Computed values

Q: What does BEEF-vdW give for a Zr-on-Hf substitution (ZrHf) in Hf2FeIr in Fm-3m (on 1 of 16 sublattice sites)?
A: The density of states N(E) averaged over approximately EF ± 0.4 eV is 0.530 states/eV per atom, the spin polarization near EF is 42.94 %, the total spin magnetic moment of the cell is 7.788 μB and the largest atomic spin magnetic moment is 1.394 μB.

Task: estimate the GGA-PBEsol result for a Ni-on-Fe substitution (NiFe) in Mn6FeCo in P4/mmm (on 1 of 4 sublattice sites) (remark: doubtful).
Answer: density of states N(E) averaged over approximately EF ± 0.4 eV 1.143 states/eV per atom, spin polarization near EF 7.94 %, total spin magnetic moment of the cell 3.944 μB and largest atomic spin magnetic moment 1.735 μB